First-principles data

* a free-standing (001) film of 4 cation layers cut from brookite (Pbca) TiO2, indexed on a 9.2 × 5.4 × 5.1 Å cell, bare: PBEsol on r2SCAN+rVV10 geometries (remark: not checked against measurements; these methods wrongly put other TiO2 phases below rutile) energy above the bulk P42/mnm rutile phase 376.4 meV per cation, bulk energy of the corresponding polymorph with respect to rutile (P42/mnm) -41.9 meV per cation